Formula; Space group; Case; Functional; Remark; Result
monoclinic Ga6Al2N5P3; Cm, monoclinic; -; DFT-HSE06; -; near-Fermi-level density of states (DOS, window half-width ≈ 0.4 eV) 0.018 states/eV per atom
CrMn2C; Cmcm; neutral O interstitial, 24-atom cell; mTASK; -; near-Fermi-level density of states (DOS, window half-width ≈ 0.4 eV) 0.813 states/eV per atom
Sc2InAlC; P4/mmm; -; DFT-HSE06; -; "near-Fermi-level density of states (DOS, window half-width ≈ 0.4 eV) 0.158 states/eV per atom; G_Hill 88.00 GPa; E_Hill 209.0 GPa; elastic stiffness coefficient c11 232.7 GPa; elastic stiffness coefficient c12 22.46 GPa; elastic stiffness coefficient c13 74.51 GPa"
δ-titanium nitride; -; Pt-on-Ti substitution (Pt_Ti), 1 in every 27 substituted; HISS; -; near-Fermi-level density of states (DOS, window half-width ≈ 0.4 eV) 0.252 states/eV per atom
Sr2Pt6BSb; R-3m; Ga substituting for B, 1 in 4; r²SCAN+SOC; -; near-Fermi-level density of states (DOS, window half-width ≈ 0.4 eV) 0.424 states/eV per atom
orthorhombic TiNiP; Pnma, orthorhombic; -; DFT-PBEsol; -; near-Fermi-level density of states (DOS, window half-width ≈ 0.4 eV) 0.666 states/eV per atom
rhombohedral Zr2ZnN; R-3m, rhombohedral; -; DFT-PBEsol; -; near-Fermi-level density of states (DOS, window half-width ≈ 0.4 eV) 0.498 states/eV per atom
cubic ZrFeRhGa; F-43m, cubic; -; DFT-PBEsol; -; near-Fermi-level density of states (DOS, window half-width ≈ 0.4 eV) 0.352 states/eV per atom
cubic YCr4Cu3O12; Im-3, cubic; neutral Y-on-Cu antisite defect (Y_Cu), supercell size: 40 atoms; DFT-PBEsol; -; "near-Fermi-level density of states (DOS, window half-width ≈ 0.4 eV) 0.383 states/eV per atom; near-EF spin polarization 83.31 %; net spin magnetic moment per cell 14 μ_B; maximum atom-resolved spin moment 1.805 μ_B"
Co4NiCu2; R3m; Ir substituting for Co (next to 6 Co, 3 Cu and 3 Ni), 25% Ir; DFT-PBEsol; -; "near-Fermi-level density of states (DOS, window half-width ≈ 0.4 eV) 1.062 states/eV per atom; near-EF spin polarization -47.79 %; net spin magnetic moment per cell 5.759 μ_B; maximum atom-resolved spin moment 1.738 μ_B"
monoclinic ordered AlAs0.5Sb0.5; Cm, monoclinic; P-on-Sb substitution (P_Sb) (site 2 of 3), 1 in every 8 substituted; DFT-HSE06; -; near-Fermi-level density of states (DOS, window half-width ≈ 0.4 eV) 0.232 states/eV per atom
cubic ZrCo4Cu; F-43m, cubic; -; BEEF-vdW; -; "near-Fermi-level density of states (DOS, window half-width ≈ 0.4 eV) 1.169 states/eV per atom; near-EF spin polarization -64.73 %; maximum atom-resolved spin moment 1.335 μ_B"
trigonal Ti2As; P31m, trigonal; -; r²SCAN+D3(BJ); -; near-Fermi-level density of states (DOS, window half-width ≈ 0.4 eV) 0.929 states/eV per atom
monoclinic HfTaSe2Te2; P2/m, monoclinic; Bi-on-Hf substitution (Bi_Hf), 1 in every 4 substituted; HISS; -; near-Fermi-level density of states (DOS, window half-width ≈ 0.4 eV) 0.292 states/eV per atom
LaCu2GaGe; P4/nmm; Al substituting for Ga, 25% Al; N12; -; near-Fermi-level density of states (DOS, window half-width ≈ 0.4 eV) 0.443 states/eV per atom
orthorhombic TiWB2; Amm2, orthorhombic; neutral vacant B site (Va_B) (site 1 of 2), supercell size: 28 atoms; DFT-PBEsol; -; near-Fermi-level density of states (DOS, window half-width ≈ 0.4 eV) 0.298 states/eV per atom
tetragonal Pd9Au2Zn; P4/mmm, tetragonal; -; DFT-PBEsol; -; near-Fermi-level density of states (DOS, window half-width ≈ 0.4 eV) 1.053 states/eV per atom
monoclinic Hf2Zr5NbN8; P2/m, monoclinic; neutral Nb-on-Zr antisite defect (Nb_Zr) (site 2 of 2), supercell size: 32 atoms; r²SCAN+D3(BJ); -; near-Fermi-level density of states (DOS, window half-width ≈ 0.4 eV) 0.321 states/eV per atom
Sr2TiGaO6; Fm-3m; -; DFT-PBEsol; -; near-Fermi-level density of states (DOS, window half-width ≈ 0.4 eV) 0.581 states/eV per atom
cubic PdAl2; Fm-3m, cubic; -; AM05; -; near-Fermi-level density of states (DOS, window half-width ≈ 0.4 eV) 0.397 states/eV per atom
Nb2Ni3Si; P63/mmc; neutral Nb vacancy, 36-atom cell; DFT-r2SCAN; -; near-Fermi-level density of states (DOS, window half-width ≈ 0.4 eV) 1.050 states/eV per atom
tetragonal BaIn6Ga2; P4/mmm, tetragonal; -; DFT-PBEsol; doubtful; near-Fermi-level density of states (DOS, window half-width ≈ 0.4 eV) 0.455 states/eV per atom
rhombohedral Mg2IrCuO6; R3, rhombohedral; Ni-on-Cu substitution (Ni_Cu), 1 in every 4 substituted; r²SCAN+rVV10; doubtful: the cells may be in different spin or electronic states, so their differences needn't come from the stated change; near-Fermi-level density of states (DOS, window half-width ≈ 0.4 eV) 0.348 states/eV per atom
hexagonal Mg2Sc3Pd3; P63/mcm, hexagonal; Lu-on-Sc substitution (Lu_Sc), 1 in every 12 substituted; DFT-r2SCAN; -; near-Fermi-level density of states (DOS, window half-width ≈ 0.4 eV) 0.709 states/eV per atom
trigonal Hf6MnAs2; P31m, trigonal; neutral vacant Hf site (Va_Hf) (14-fold site), supercell size: 27 atoms; HSEsol; -; "near-Fermi-level density of states (DOS, window half-width ≈ 0.4 eV) 0.469 states/eV per atom; near-EF spin polarization 2.80 %; net spin magnetic moment per cell 7.846 μ_B; maximum atom-resolved spin moment 3.454 μ_B"
orthorhombic titanium monotelluride (TiTe); Pnma, orthorhombic; P-on-Te substitution (P_Te), 1 in every 16 substituted; HSEsol; -; near-Fermi-level density of states (DOS, window half-width ≈ 0.4 eV) 0.464 states/eV per atom
fluorite-type platinum dialuminide; -; Ir-on-Pt substitution (Ir_Pt), 1 in every 8 substituted; DFT-r2SCAN; -; near-Fermi-level density of states (DOS, window half-width ≈ 0.4 eV) 0.386 states/eV per atom
α-Sr2VO4; I4/mmm, tetragonal; La-on-Sr substitution (La_Sr), 1 in every 10 substituted; DFT-r2SCAN; -; "near-Fermi-level density of states (DOS, window half-width ≈ 0.4 eV) 0.237 states/eV per atom; near-EF spin polarization 96.58 %; net spin magnetic moment per cell 6 μ_B; maximum atom-resolved spin moment 1.144 μ_B"
hexagonal Nb4ZnC2P; P-6m2, hexagonal; Au-on-Zn substitution (Au_Zn), 1 in every 4 substituted; r²SCAN+D3(BJ)-ATM; -; near-Fermi-level density of states (DOS, window half-width ≈ 0.4 eV) 0.311 states/eV per atom
monoclinic Tl3CdBi; P21/m, monoclinic; -; HISS; -; near-Fermi-level density of states (DOS, window half-width ≈ 0.4 eV) 0.383 states/eV per atom
orthorhombic La5AuSn2; Pbam, orthorhombic; Sb-on-Sn substitution (Sb_Sn), 1 in every 8 substituted; DFT-r2SCAN; -; near-Fermi-level density of states (DOS, window half-width ≈ 0.4 eV) 0.929 states/eV per atom
tetragonal EuCoRuSi2; I-4m2, tetragonal; -; optB86b-vdW+U; -; "near-Fermi-level density of states (DOS, window half-width ≈ 0.4 eV) 0.600 states/eV per atom; near-EF spin polarization 19.06 %; maximum atom-resolved spin moment 6.666 μ_B"